originally bare monoclinic ZrO2(-111) on which O has been replaced by 2 Br at 6.8 per nm², recoil ejection of ZrBr3 from the surface, kick along the outward normal to the group ZrBr3 as a whole, which has 3 Zr-Br bonds to the surface and whose Zr lies 2.12 Å below the highest atom, 1.33 nm² cell at 0 K; r2SCAN molecular dynamics (remark: not checked against measurements; may be off, as the trajectory didn't conserve energy well); outward kinetic energy left to the ZrBr4 once it has escaped (estimated after a recoil of 2.348 eV) 0.11 eV